* HgS [Pnma]: HSE06 calculated band gap 2.38 eV; vs experimental value: HgS (hexagonal, P3121): band gap 2.0 eV (300 K)